Computed values

An O atom (neighbours Ga at 1.79 Å (which has 3 O), In at 2.08 Å (5 O), In at 2.21 Å (6 O); 2.58 Å from the defect) at an O vacancy (charge +1; the missing O was bonded to 1 In, 1 Ga and 1 Zn; nearest metals Ga at 1.8 Å, In at 2.1 Å, Zn at 2.7 Å, Zn at 3.0 Å and Ga at 3.4 Å) in non-crystalline InGaZnO₄ was studied in LAK on r²SCAN geometries (remark: a learned potential made the glass; this form is never the stable one in HSE06), where its s contribution to the local spin moment in the PAW sphere equals 0.008 electrons and its α minus β p-electron population in the atom's PAW sphere equals 0.086 electrons.